{"formula": "Hf2GaO", "sg": "P63/mmc", "xc": "r²SCAN", "remark": "without LO-TO splitting", "highest zone-center phonon frequency [cm-1]": 450}